r²SCAN+rVV10 gives La8P3Te4Se (R-3m) a DOS at EF with SOC of 0.39 per eV per atom.
r²SCAN+rVV10 predicts that Ba2 Ca1 Pb1 Se4 (#10) has an electron mass parallel to the b-axis of 0.39 m_0, an effective electron mass at 2° to the [101] direction of 0.41 m_0 and an effective electron mass at 2° to the [10−1] direction of 0.77 m_0.